Relaxed structures from a DFT study of As on Si's site at the 90° Shockley partial in Si (Fd-3m)

They can include metastable forms and reference structures, such as a clean host or a free molecule. Learned potentials proposed many of the starting structures, and made any amorphous part.

The defect in the dipole's cell (AsSi575, charge +1), relaxed in r2SCAN:
576
Lattice="18.8433 -18.9121 -0.0004 21.0148 18.9121 -0.0003 0 0 15.3992" pbc="T T T"
Si 23.083 -12.992 0.045
Si 18.672 -12.201 0.042
Si 25.255 -12.159 0.036
Si 11.931 -9.845 0.034
Si 14.17 -9.046 0.001
Si 9.706 -5.785 0.049
Si 30.722 5.803 0.046
Si 26.256 9.06 0.002
Si 28.495 9.861 0.034
Si 15.171 12.168 0.035
Si 21.754 12.213 0.042
Si 17.343 13.001 0.044
Si 21.007 -16.151 0.106
Si 16.558 -15.346 0.096
Si 16.457 -12.987 0.051
Si 7.475 -6.652 0.054
Si 9.695 -3.369 0.069
Si 31.786 -2.894 0.125
Si 5.067 -2.747 0.112
Si 35.362 2.76 0.109
Si 8.647 2.897 0.128
Si 30.736 3.388 0.065
Si 4.34 3.568 0.104
Si 32.953 6.669 0.053
Si 23.969 13 0.051
Si 17.245 15.354 0.102
Si 23.871 15.36 0.096
Si 19.42 16.162 0.106
Si 37.947 -0.393 0.198
Si 2.481 0.404 0.198
Si 4.738 -0.391 0.264
Si 35.69 0.405 0.261
Si 31.369 -0.609 0.518
Si 9.09 0.619 0.534
Si 29.083 -0.677 1.345
Si 11.36 0.629 1.422
Si 15.743 -0.395 1.687
Si 18.005 0.397 1.749
Si 24.672 0.418 1.672
Si 26.368 -5.932 1.839
Si 26.425 -3.593 1.793
Si 13.148 -3.472 1.823
Si 19.897 -3.542 1.823
Si 28.646 -2.931 1.791
Si 15.448 -2.74 1.816
Si 22.134 -2.737 1.81
Si 22.409 -0.388 1.753
Si 18.284 2.746 1.811
Si 24.966 2.761 1.817
Si 11.776 2.91 1.782
Si 27.264 3.492 1.806
Si 13.99 3.597 1.799
Si 20.519 3.553 1.822
Si 14.053 5.935 1.839
Si 15.295 -9.836 1.93
Si 21.946 -9.845 1.916
Si 28.52 -9.799 1.862
Si 17.527 -9.054 1.918
Si 24.142 -9.04 1.905
Si 30.74 -6.789 1.856
Si 17.558 -6.691 1.874
Si 24.161 -6.696 1.862
Si 13.085 -5.852 1.879
Si 19.791 -5.901 1.864
Si 20.629 5.912 1.864
Si 27.34 5.874 1.881
Si 16.258 6.704 1.862
Si 22.861 6.705 1.873
Si 9.685 6.797 1.858
Si 16.282 9.048 1.905
Si 22.897 9.067 1.917
Si 11.904 9.807 1.862
Si 18.477 9.854 1.916
Si 25.129 9.85 1.93
Si 17.696 -16.141 2.029
Si 19.893 -15.348 2.022
Si 13.094 -13.012 1.983
Si 19.786 -12.993 1.973
Si 15.321 -12.206 1.97
Si 21.984 -12.199 1.963
Si 10.815 -9.022 1.96
Si 10.827 -6.617 1.962
Si 32.919 -5.985 1.966
Si 6.318 -5.884 1.985
Si 32.863 -3.653 2.041
Si 6.245 -3.512 2.024
Si 34.991 -2.76 2.038
Si 8.466 -2.647 2.031
Si 31.967 2.665 2.023
Si 5.438 2.769 2.039
Si 34.189 3.529 2.022
Si 7.567 3.66 2.041
Si 7.507 5.992 1.967
Si 29.599 6.634 1.959
Si 29.611 9.04 1.961
Si 18.442 12.208 1.963
Si 25.106 12.221 1.97
Si 20.639 13.004 1.973
Si 20.535 15.36 2.022
Si 22.732 16.153 2.029
Si 1.411 -0.399 2.117
Si 39.017 0.411 2.116
Si 34.627 -0.414 2.211
Si 5.805 0.422 2.213
Si 8.085 -0.31 2.393
Si 32.348 0.33 2.385
Si 12.373 -0.303 3.417
As 28.022 0.316 3.403
Si 25.664 -0.42 3.598
Si 14.668 0.407 3.587
Si 29.662 -3.756 3.741
Si 16.55 -3.539 3.747
Si 23.188 -3.537 3.741
Si 18.812 -2.75 3.744
Si 25.42 -2.769 3.719
Si 12.025 -2.645 3.74
Si 19.078 -0.399 3.68
Si 21.333 0.413 3.681
Si 14.997 2.75 3.716
Si 28.398 2.726 3.74
Si 21.603 2.763 3.744
Si 17.219 3.541 3.74
Si 23.863 3.556 3.748
Si 10.773 3.758 3.733
Si 18.637 -9.842 3.848
Si 25.225 -9.826 3.835
Si 20.852 -9.05 3.836
Si 27.422 -9.053 3.789
Si 14.197 -6.666 3.809
Si 20.88 -6.692 3.794
Si 27.425 -6.732 3.769
Si 29.645 -6.061 3.772
Si 16.452 -5.902 3.794
Si 23.096 -5.893 3.783
Si 17.323 5.897 3.782
Si 23.968 5.918 3.794
Si 10.779 6.063 3.771
Si 12.998 6.739 3.769
Si 19.537 6.701 3.794
Si 26.222 6.682 3.809
Si 13.002 9.059 3.789
Si 19.571 9.06 3.836
Si 15.199 9.834 3.835
Si 21.785 9.853 3.848
Si 16.558 -15.347 3.946
Si 16.457 -12.988 3.901
Si 23.082 -12.992 3.895
Si 18.672 -12.201 3.892
Si 25.255 -12.16 3.886
Si 11.929 -9.847 3.885
Si 14.169 -9.048 3.851
Si 7.475 -6.652 3.904
Si 9.706 -5.785 3.899
Si 9.695 -3.369 3.919
Si 30.75 3.38 3.921
Si 30.716 5.804 3.898
Si 32.952 6.665 3.903
Si 26.255 9.063 3.851
Si 28.494 9.861 3.885
Si 15.172 12.167 3.885
Si 21.754 12.213 3.892
Si 17.344 13.001 3.894
Si 23.969 13 3.901
Si 23.871 15.36 3.946
Si 21.007 -16.151 3.956
Si 31.784 -2.889 3.979
Si 5.067 -2.747 3.962
Si 37.947 -0.393 4.047
Si 2.481 0.404 4.048
Si 35.361 2.759 3.961
Si 8.647 2.897 3.978
Si 4.34 3.568 3.954
Si 17.246 15.353 3.953
Si 19.421 16.162 3.956
Si 4.738 -0.391 4.114
Si 35.689 0.404 4.113
Si 31.349 -0.606 4.373
Si 9.09 0.619 4.384
Si 29.094 -0.617 5.297
Si 11.36 0.629 5.272
Si 15.742 -0.395 5.537
Si 28.64 -2.904 5.627
Si 22.402 -0.389 5.599
Si 18.005 0.397 5.599
Si 24.663 0.418 5.564
Si 11.776 2.91 5.632
Si 13.99 3.596 5.649
Si 28.52 -9.799 5.712
Si 30.741 -6.791 5.708
Si 17.558 -6.691 5.724
Si 24.162 -6.696 5.714
Si 13.085 -5.852 5.729
Si 19.791 -5.901 5.715
Si 26.37 -5.931 5.691
Si 26.427 -3.592 5.659
Si 13.148 -3.472 5.673
Si 19.896 -3.542 5.673
Si 15.448 -2.74 5.666
Si 22.132 -2.738 5.665
Si 18.283 2.746 5.662
Si 24.964 2.762 5.667
Si 27.263 3.489 5.692
Si 20.519 3.553 5.674
Si 14.053 5.935 5.69
Si 20.629 5.912 5.714
Si 27.34 5.874 5.727
Si 16.258 6.704 5.712
Si 22.861 6.705 5.725
Si 9.685 6.797 5.708
Si 11.904 9.805 5.712
Si 13.093 -13.014 5.835
Si 19.786 -12.993 5.823
Si 15.32 -12.207 5.82
Si 21.984 -12.199 5.813
Si 15.294 -9.837 5.781
Si 21.946 -9.845 5.767
Si 17.526 -9.054 5.767
Si 10.815 -9.022 5.811
Si 24.142 -9.04 5.755
Si 10.827 -6.617 5.811
Si 32.919 -5.984 5.815
Si 6.318 -5.884 5.835
Si 7.507 5.991 5.817
Si 29.598 6.633 5.814
Si 16.282 9.047 5.755
Si 29.61 9.039 5.81
Si 22.897 9.067 5.768
Si 18.477 9.854 5.766
Si 25.129 9.85 5.781
Si 18.442 12.208 5.813
Si 25.106 12.221 5.82
Si 20.639 13.004 5.823
Si 17.696 -16.141 5.879
Si 19.893 -15.348 5.872
Si 32.863 -3.653 5.892
Si 6.245 -3.512 5.873
Si 34.991 -2.76 5.888
Si 8.466 -2.647 5.881
Si 31.965 2.659 5.888
Si 5.438 2.769 5.889
Si 34.186 3.527 5.873
Si 7.567 3.66 5.891
Si 20.535 15.36 5.873
Si 22.732 16.153 5.879
Si 1.41 -0.399 5.967
Si 39.016 0.411 5.966
Si 34.622 -0.415 6.061
Si 5.805 0.422 6.063
Si 8.085 -0.31 6.243
Si 32.341 0.321 6.244
Si 12.373 -0.303 7.267
Si 28.037 0.328 7.275
Si 25.75 -0.4 7.447
Si 14.667 0.407 7.438
Si 19.08 -0.399 7.53
Si 21.335 0.412 7.534
Si 27.422 -9.051 7.639
Si 20.882 -6.691 7.644
Si 27.426 -6.731 7.621
Si 29.644 -6.05 7.616
Si 16.452 -5.901 7.644
Si 23.097 -5.889 7.634
Si 29.654 -3.742 7.582
Si 16.55 -3.538 7.597
Si 23.198 -3.532 7.593
Si 18.812 -2.75 7.595
Si 25.419 -2.742 7.572
Si 12.024 -2.645 7.59
Si 28.404 2.664 7.598
Si 14.997 2.75 7.566
Si 21.606 2.763 7.595
Si 17.219 3.541 7.59
Si 23.866 3.554 7.603
Si 10.773 3.758 7.583
Si 17.323 5.897 7.632
Si 23.969 5.916 7.645
Si 10.779 6.063 7.621
Si 12.998 6.739 7.619
Si 19.537 6.701 7.644
Si 13.002 9.059 7.64
Si 23.083 -12.992 7.745
Si 18.672 -12.201 7.741
Si 25.255 -12.159 7.735
Si 11.93 -9.845 7.735
Si 18.638 -9.841 7.697
Si 25.225 -9.825 7.685
Si 14.17 -9.046 7.701
Si 20.853 -9.049 7.686
Si 14.197 -6.665 7.658
Si 9.706 -5.785 7.748
Si 30.721 5.802 7.75
Si 26.224 6.679 7.661
Si 19.571 9.059 7.686
Si 26.256 9.061 7.7
Si 15.199 9.834 7.685
Si 21.785 9.853 7.698
Si 28.495 9.861 7.735
Si 15.171 12.168 7.735
Si 21.754 12.213 7.741
Si 17.343 13.001 7.744
Si 21.007 -16.151 7.805
Si 16.557 -15.347 7.796
Si 16.456 -12.987 7.751
Si 7.475 -6.652 7.754
Si 9.695 -3.369 7.769
Si 31.782 -2.887 7.828
Si 5.067 -2.747 7.812
Si 35.361 2.759 7.811
Si 8.647 2.897 7.828
Si 30.733 3.387 7.772
Si 4.34 3.568 7.803
Si 32.952 6.668 7.754
Si 23.969 13 7.751
Si 17.245 15.353 7.804
Si 23.871 15.359 7.796
Si 19.42 16.163 7.805
Si 37.945 -0.393 7.896
Si 2.481 0.404 7.898
Si 4.738 -0.392 7.964
Si 35.687 0.403 7.962
Si 31.337 -0.61 8.233
Si 9.09 0.619 8.234
Si 29.067 -0.62 9.118
Si 11.36 0.629 9.122
Si 15.743 -0.395 9.387
Si 18.006 0.397 9.449
Si 24.674 0.41 9.394
Si 26.369 -5.927 9.54
Si 26.432 -3.588 9.502
Si 13.148 -3.472 9.522
Si 19.898 -3.541 9.523
Si 28.645 -2.899 9.48
Si 15.449 -2.74 9.516
Si 22.134 -2.735 9.513
Si 22.413 -0.386 9.45
Si 18.284 2.745 9.511
Si 24.973 2.754 9.518
Si 11.776 2.91 9.482
Si 27.272 3.489 9.528
Si 13.99 3.597 9.499
Si 20.52 3.553 9.524
Si 14.053 5.935 9.54
Si 15.295 -9.836 9.63
Si 21.946 -9.844 9.616
Si 28.52 -9.798 9.562
Si 17.527 -9.053 9.617
Si 24.142 -9.039 9.605
Si 30.738 -6.785 9.555
Si 17.559 -6.691 9.574
Si 24.163 -6.695 9.563
Si 13.085 -5.852 9.579
Si 19.791 -5.9 9.564
Si 20.63 5.912 9.564
Si 27.34 5.868 9.58
Si 16.258 6.704 9.562
Si 22.862 6.704 9.575
Si 9.686 6.798 9.557
Si 16.282 9.047 9.605
Si 22.898 9.067 9.618
Si 11.903 9.81 9.561
Si 25.13 9.849 9.631
Si 18.477 9.854 9.616
Si 17.696 -16.141 9.728
Si 19.893 -15.348 9.722
Si 13.093 -13.013 9.684
Si 19.786 -12.993 9.672
Si 15.32 -12.206 9.67
Si 21.984 -12.198 9.663
Si 10.815 -9.022 9.661
Si 10.827 -6.617 9.661
Si 32.918 -5.983 9.665
Si 6.318 -5.885 9.684
Si 32.861 -3.652 9.74
Si 6.245 -3.512 9.723
Si 34.989 -2.758 9.737
Si 8.466 -2.648 9.731
Si 31.963 2.662 9.731
Si 5.438 2.769 9.739
Si 34.184 3.528 9.722
Si 7.567 3.66 9.74
Si 7.507 5.992 9.666
Si 29.597 6.634 9.662
Si 29.611 9.038 9.661
Si 18.442 12.208 9.663
Si 25.107 12.22 9.67
Si 20.639 13.004 9.672
Si 20.535 15.36 9.722
Si 22.732 16.153 9.729
Si 1.41 -0.399 9.816
Si 39.017 0.411 9.814
Si 34.622 -0.412 9.911
Si 5.805 0.422 9.913
Si 8.085 -0.31 10.093
Si 32.343 0.326 10.09
Si 12.374 -0.303 11.117
Si 28.048 0.319 11.115
Si 25.755 -0.397 11.288
Si 14.668 0.407 11.288
Si 29.653 -3.747 11.429
Si 16.551 -3.538 11.447
Si 23.201 -3.531 11.44
Si 18.812 -2.75 11.444
Si 25.423 -2.739 11.416
Si 12.025 -2.645 11.44
Si 19.081 -0.399 11.38
Si 21.337 0.411 11.38
Si 14.997 2.75 11.416
Si 28.403 2.659 11.439
Si 21.607 2.762 11.444
Si 17.219 3.54 11.44
Si 23.868 3.552 11.448
Si 10.773 3.758 11.433
Si 18.638 -9.841 11.547
Si 25.225 -9.825 11.534
Si 27.422 -9.051 11.489
Si 20.853 -9.048 11.536
Si 14.198 -6.665 11.508
Si 20.883 -6.69 11.493
Si 27.425 -6.731 11.468
Si 29.644 -6.053 11.468
Si 16.452 -5.901 11.494
Si 23.098 -5.887 11.482
Si 17.323 5.897 11.482
Si 23.97 5.914 11.494
Si 10.779 6.063 11.47
Si 12.997 6.741 11.469
Si 19.538 6.701 11.494
Si 26.225 6.679 11.509
Si 13.001 9.062 11.488
Si 19.571 9.059 11.536
Si 15.198 9.834 11.534
Si 21.785 9.853 11.547
Si 16.558 -15.346 11.645
Si 16.457 -12.987 11.6
Si 23.082 -12.992 11.594
Si 18.672 -12.201 11.591
Si 25.255 -12.159 11.585
Si 11.931 -9.845 11.584
Si 14.17 -9.046 11.551
Si 7.475 -6.652 11.604
Si 9.706 -5.785 11.598
Si 9.695 -3.369 11.619
Si 30.731 3.386 11.617
Si 30.721 5.802 11.598
Si 32.951 6.669 11.603
Si 26.256 9.06 11.551
Si 28.494 9.861 11.584
Si 15.171 12.168 11.584
Si 21.754 12.213 11.591
Si 17.343 13.002 11.594
Si 23.969 12.999 11.601
Si 23.871 15.359 11.646
Si 21.007 -16.151 11.655
Si 31.779 -2.887 11.675
Si 5.067 -2.747 11.661
Si 37.948 -0.392 11.746
Si 2.48 0.404 11.748
Si 35.362 2.76 11.659
Si 8.647 2.897 11.678
Si 4.34 3.568 11.653
Si 17.245 15.354 11.651
Si 19.421 16.163 11.655
Si 4.738 -0.392 11.814
Si 35.692 0.405 11.809
Si 31.339 -0.609 12.078
Si 9.09 0.619 12.083
Si 29.07 -0.621 12.966
Si 11.36 0.629 12.972
Si 15.744 -0.395 13.237
Si 24.674 0.409 13.233
Si 26.432 -3.588 13.346
Si 28.645 -2.9 13.327
Si 22.413 -0.386 13.298
Si 18.007 0.396 13.299
Si 11.776 2.911 13.332
Si 13.99 3.597 13.348
Si 28.52 -9.798 13.411
Si 30.739 -6.786 13.406
Si 17.559 -6.69 13.423
Si 24.163 -6.695 13.411
Si 13.085 -5.852 13.429
Si 19.792 -5.9 13.413
Si 26.369 -5.926 13.388
Si 13.148 -3.472 13.372
Si 19.899 -3.541 13.372
Si 15.449 -2.74 13.366
Si 22.134 -2.735 13.36
Si 18.285 2.745 13.361
Si 24.973 2.753 13.365
Si 27.273 3.486 13.369
Si 20.52 3.552 13.372
Si 14.053 5.936 13.389
Si 20.63 5.911 13.414
Si 27.341 5.867 13.429
Si 16.258 6.704 13.412
Si 22.862 6.703 13.423
Si 9.685 6.798 13.407
Si 11.903 9.809 13.412
Si 13.094 -13.012 13.533
Si 19.786 -12.993 13.522
Si 15.321 -12.206 13.519
Si 21.984 -12.198 13.513
Si 15.295 -9.836 13.48
Si 21.946 -9.844 13.466
Si 17.527 -9.053 13.467
Si 10.815 -9.022 13.51
Si 24.142 -9.039 13.454
Si 10.827 -6.617 13.511
Si 32.919 -5.984 13.514
Si 6.318 -5.884 13.534
Si 7.507 5.992 13.516
Si 29.598 6.634 13.509
Si 16.281 9.048 13.454
Si 29.611 9.038 13.51
Si 22.898 9.066 13.467
Si 25.13 9.849 13.48
Si 18.477 9.855 13.466
Si 18.442 12.209 13.512
Si 25.107 12.22 13.52
Si 20.639 13.004 13.522
Si 17.696 -16.141 13.578
Si 19.893 -15.348 13.572
Si 32.864 -3.652 13.584
Si 6.245 -3.512 13.573
Si 34.991 -2.758 13.586
Si 8.466 -2.647 13.58
Si 31.964 2.665 13.575
Si 5.438 2.769 13.588
Si 34.185 3.529 13.571
Si 7.567 3.66 13.59
Si 20.535 15.36 13.572
Si 22.732 16.153 13.579
Si 1.41 -0.399 13.666
Si 39.017 0.411 13.665
Si 34.63 -0.411 13.757
Si 5.805 0.422 13.762
Si 8.085 -0.31 13.943
Si 32.353 0.329 13.926
Si 12.373 -0.303 14.966
Si 28.035 0.329 14.953
Si 25.749 -0.4 15.131
Si 14.668 0.407 15.137
Si 19.083 -0.399 15.231
Si 21.339 0.411 15.229
Si 27.422 -9.051 15.338
Si 20.883 -6.691 15.343
Si 27.425 -6.731 15.317
Si 29.643 -6.054 15.32
Si 16.452 -5.901 15.343
Si 23.097 -5.889 15.331
Si 29.656 -3.746 15.275
Si 16.551 -3.538 15.297
Si 23.199 -3.532 15.288
Si 18.812 -2.75 15.293
Si 25.421 -2.742 15.261
Si 12.025 -2.645 15.289
Si 28.408 2.665 15.286
Si 14.997 2.75 15.265
Si 21.607 2.762 15.294
Si 17.219 3.541 15.289
Si 23.867 3.553 15.293
Si 10.773 3.758 15.282
Si 17.323 5.897 15.332
Si 23.969 5.916 15.344
Si 10.779 6.063 15.32
Si 12.998 6.74 15.318
Si 19.537 6.701 15.343
Si 13.002 9.06 15.338
Si 18.638 -9.841 15.397
Si 25.225 -9.825 15.384
Si 20.853 -9.049 15.386
Si 14.198 -6.665 15.358
Si 26.224 6.679 15.356
Si 19.571 9.06 15.386
Si 15.199 9.834 15.384
Si 21.785 9.853 15.397
